According to DFT (PBE), ordered In0.125Ga0.875Sb (No. 8) (near pair) has a shortest In–In distance of 4.481 Å.
According to DFT (PBEsol), In2Si25C27 (No. 44) (near pair) has a shortest In–In distance of 3.078 Å.